## amorphous Al$_2$O$_3$ with a surface OH density of 7.2 nm⁻², F atom (bonded to C; one of 6 alike) of intact adsorbed hexafluoroacetylacetone (enol), θ = 0.90 nm⁻²
HSE06 ΔSCF on r2SCAN+rVV10 geometries results
remark: its lab check passed, but had no case like this; one small patch, and a learned potential made the glass; the surface is metastable, as it has a lower form
F 1s XPS binding energy referred to the vacuum level of the surface before adsorption and calibrated to a single measured peak: 693.75 eV

## SiO$_2$ (amorphous, Si-CH$_3$ coverage 4.1 nm⁻²), F atom (bonded to Hf; F-Hf 1.90 Å; one of 2 alike) of intact adsorbed HfF4, θ = 0.69 nm⁻²
r2SCAN ΔSCF on r2SCAN+rVV10 geometries results
remark: its lab check passed, but had no case like this; one small patch, and a learned potential made the glass
F 1s XPS binding energy referred to the vacuum level of the surface before adsorption and calibrated to a single measured peak: 689.80 eV

## bare β-Ga2O3(010), F atom (in C5HF6O2; bonded to C; F-C 1.35 Å; one of 3 alike) of reacted hexafluoroacetylacetone (enol) (split into C5HF6O2 (on Ga and O) and H (on O)), coverage 0.73 per nm²
r2SCAN ΔSCF on r2SCAN+rVV10 geometries results
remark: its lab check passed, but had no case like this; the surface is metastable, as it has a lower form; other products may be lower
F 1s XPS binding energy referred to the vacuum level of the surface before adsorption and calibrated to a single measured peak: 693.31 eV

## a-SiO$_2$/a-InGaZnO$_4$ stack, added F atom (bonded to 1 Ga at 1.90 Å and 1 In at 2.19 Å with an angle of 115°; 1.3 Å into the amorphous InGaZnO4 from the interface) at an O vacancy with added F (charge +1; 1.3 Å into the amorphous InGaZnO4 from the interface) in a stack
PBEsol ΔSCF on HSE06 geometries results
remark: atoms' shifts narrowly missed their lab check; one small model of the interface; includes a wider rearrangement of the stack
E$_{CL}$(F 1s) − E$_{VBM}$(a-InGaZnO$_4$) on a binding-energy scale calibrated to one measured line: 683.81 eV

## bare monoclinic HfO2(-111), F atom (in C5HF6O2; bonded to C; F-C 1.34 Å; one of 3 alike) of reacted hexafluoroacetylacetone (enol) (split into C5HF6O2 (on Hf) and H (on O)), coverage 0.76 per nm²
PBEsol ΔSCF on r2SCAN+rVV10 geometries results
remark: its lab check passed, but had no case like this; other products may be lower
F 1s XPS binding energy referred to the vacuum level of the surface before adsorption and calibrated to a single measured peak: 693.43 eV

## bare NiSi(010), in the setting Pnma, whose b is the shortest axis, F atom (bonded to W; F-W 1.83 Å; one of 2 alike) of intact adsorbed WF6, coverage 0.89 per nm²
PBEsol ΔSCF on r2SCAN+rVV10 geometries results
remark: its lab check passed, but had no case like this; the thin slab distorts; the surface is metastable, as it has a lower form; partly dissociated, with a bond stretched by over 18%; at best metastable, as a reacted form is lower
F 1s binding energy (referenced to the Fermi level, calibrated to one measured line): 685.17 eV

## H-terminated Si(100)-(2×1) (one H per dimer atom), F atom (bonded to Ta; F-Ta 1.87 Å; one of 4 alike) of intact adsorbed TaF5, θ = 0.85 nm⁻²
r2SCAN ΔSCF on r2SCAN+rVV10 geometries results
remark: its lab check passed, but had no case like this; less sure, as electrons probably drifted into a level that the hole pulls down
F 1s XPS binding energy referred to the vacuum level of the surface before adsorption and calibrated to a single measured peak: 690.60 eV

## adsorbate-free Ir(111), F atom (bonded to C; one of 3 alike) of intact adsorbed CF3, θ = 0.98 nm⁻²
PBEsol ΔSCF on r2SCAN+rVV10 geometries results
remark: its lab check passed, but had no case like this
F 1s binding energy (referenced to the Fermi level, calibrated to one measured line): 685.57 eV

## bare Ru(0001), F atom (bonded to C; one of 3 alike) of intact adsorbed CF3, coverage 0.99 per nm²
r2SCAN ΔSCF on r2SCAN+rVV10 geometries results
remark: its lab check passed, but had no case like this
F 1s binding energy (referenced to the Fermi level, calibrated to one measured line): 685.86 eV

## unpassivated germanium (100) in the p(2×2) tilted-dimer structure, F atom (bonded to Ge of the surface; one of 3 alike) of reacted ClF3 (split into Cl (on Ge) and 3 × F (on Ge)), θ = 0.78 nm⁻²
HSE06 ΔSCF on r2SCAN+rVV10 geometries results
remark: other products may be lower
F 1s XPS binding energy referred to the vacuum level of the surface before adsorption and calibrated to a single measured peak: 688.68 eV

## β-Si3N4(0001) with 6.0 NH2 and 6.0 NH per nm², F atom (bonded to Si of the surface; accepting an H bond from N) of reacted F2 (split into FH2N (with NH2 from the slab, with no bond to the surface) and F (on Si)), coverage 0.67 per nm²
r2SCAN ΔSCF on r2SCAN+rVV10 geometries results
remark: its lab check passed, but had no case like this; other products may be lower
F 1s XPS binding energy referred to the vacuum level of the surface before adsorption and calibrated to a single measured peak: 689.93 eV

## pristine TiN(100), F atom (bonded to C, and to Ti of the surface; one of 2 alike) of intact adsorbed hexafluorobutadiene, θ = 0.86 nm⁻²
r2SCAN ΔSCF on r2SCAN+rVV10 geometries results
remark: its lab check passed, but had no case like this; partly dissociated, with a bond stretched by over 18%; at best metastable, as a reacted form is lower
F 1s binding energy (referenced to the Fermi level, calibrated to one measured line): 685.50 eV